Simulation summary

With GGA-PBE, we obtain for LaAuPb2 [P4/nmm, #129] a volume of 28 Å³/atom.